Computed values

At the GGA-PBEsol level, Ta$_{3}$MoN$_{4}$ (P2/m, monoclinic) (remark: without LO-TO splitting) shows a highest zone-center phonon frequency of 613 cm⁻¹. According to Stillinger-Weber (force field), CdHgZnSe$_{3}$ (Cm, monoclinic) (remark: without LO-TO splitting) has a highest zone-center phonon frequency of 309 cm⁻¹. According to MACE-MPA-0 (machine-learned potential), Ta$_{2}$Mo$_{2}$CN (P$\bar{3}$m1, trigonal) (remark: without LO-TO splitting) has a highest zone-center phonon frequency of 615 cm⁻¹. At the PET-OMat-S (machine-learned potential) level, Y3BiTe2 (C2/m) (remark: without LO-TO splitting) shows a highest zone-center phonon frequency of 158 cm⁻¹. According to GGA-PBEsol, CaRuCoSi$_{2}$ (I$\bar{4}$m2, tetragonal) (remark: without LO-TO splitting) has a highest zone-center phonon frequency of 437 cm⁻¹. At the MACE-MPA-0 (machine-learned potential) level, V$_{6}$Mo$_{2}$Mn (C2/m, monoclinic) (remark: without LO-TO splitting) shows a highest zone-center phonon frequency of 278 cm⁻¹. According to EAM (force field), TiPd7Cu4 (P-3m1) (remark: without LO-TO splitting) has a highest zone-center phonon frequency of 263 cm⁻¹. According to MACE-MPA-0 (machine-learned potential), WRu2 (I41/amd) (remark: without LO-TO splitting) has a highest zone-center phonon frequency of 188 cm⁻¹. At the SevenNet-l3i5 (machine-learned potential) level, Ba$_{2}$CaB$_{2}$S$_{6}$ (C2/m, monoclinic) (remark: without LO-TO splitting) shows a highest zone-center phonon frequency of 836 cm⁻¹. At the GGA-PBEsol level, Zr$_{2}$NiSi$_{2}$ (C2/m, monoclinic) (remark: without LO-TO splitting) shows a highest zone-center phonon frequency of 421 cm⁻¹. At the PET-OMat-S (machine-learned potential) level, Mn$_{6}$FeCo$_{5}$ (Immm, orthorhombic) (remark: without LO-TO splitting) shows a highest zone-center phonon frequency of 292 cm⁻¹. At the GGA-PBEsol level, RhAl$_{6}$Ge$_{2}$ (P$\bar{6}$2m, hexagonal) (remark: without LO-TO splitting) shows a highest zone-center phonon frequency of 329 cm⁻¹. At the PET-OMAD-S (machine-learned potential) level, CaAs2 (Pnma) (remark: without LO-TO splitting) shows a highest zone-center phonon frequency of 235 cm⁻¹. According to GGA-PBEsol, Mg3AuZn2 (P4/mmm) (remark: without LO-TO splitting) has a highest zone-center phonon frequency of 268 cm⁻¹. According to GGA-PBEsol, CaSnN2 (R-3m, no. 166) (remark: without LO-TO splitting) has a highest zone-center phonon frequency of 559 cm⁻¹. At the MEAM (force field) level, Fe$_{4}$Co$_{4}$Ni$_{5}$ (I4/m, tetragonal) (remark: without LO-TO splitting) shows a highest zone-center phonon frequency of 291 cm⁻¹. At the MACE-MPA-0 (machine-learned potential) level, RuCo2PtAl4 (R-3m) (remark: without LO-TO splitting) shows a highest zone-center phonon frequency of 320 cm⁻¹. At the PET-OMAD-S (machine-learned potential) level, V$_{2}$MoPd (P4/mmm, tetragonal) (remark: without LO-TO splitting) shows a highest zone-center phonon frequency of 297 cm⁻¹. At the GGA-PBEsol level, In$_{2}$PSb (C2, monoclinic) (remark: without LO-TO splitting) shows a highest zone-center phonon frequency of 309 cm⁻¹. According to PET-MAD-S 1.6 (machine-learned potential), Ti$_{2}$PdN (P6$_{3}$/mmc, hexagonal) (remark: without LO-TO splitting) has a highest zone-center phonon frequency of 611 cm⁻¹. At the PET-OMat-S (machine-learned potential) level, RbK3Na2As2 (P3m1, No. 156) (remark: without LO-TO splitting) shows a highest zone-center phonon frequency of 153 cm⁻¹. At the GGA-PBEsol level, Cd$_{4}$HgS$_{4}$Se (R3m, rhombohedral) (remark: without LO-TO splitting) shows a highest zone-center phonon frequency of 291 cm⁻¹. At the GGA-PBEsol level, PdNi2B (Cmcm) (remark: without LO-TO splitting) shows a highest zone-center phonon frequency of 557 cm⁻¹. At the PET-MAD-S 1.6+D3(BJ) (machine-learned potential) level, CdAt$_{2}$ (R$\bar{3}$m, rhombohedral) (remark: without LO-TO splitting) shows a highest zone-center phonon frequency of 114 cm⁻¹.